First-principles data

## Hg3Zn2Te5 [I-4m2]
PET-OMAD-S+D3(BJ) (machine-learned potential) results
V/N: 30.7 Å3/atom